Computed values

r2SCAN meta-GGA gives InBSb₂ (#160) (P = 1.5 GPa) a density of states within about 0.2 eV of the Fermi level of 0.168 states/eV per atom.
DFT (PBE) gives ordered AlP₀.₅As₀.₅ (#160) an electron effective mass of 0.32 electron masses.
PET-OMAD-S (machine-learned potential) gives NbMoN₂ (niobium molybdenum nitride) (#164) (remark: without LO-TO splitting) a highest zone-center phonon of 594 cm⁻¹.
PET-OMat-S (machine-learned potential) gives Cr₃Ru₃P₂ (chromium ruthenium phosphide) (#6) a formation energy of -0.1 eV per atom.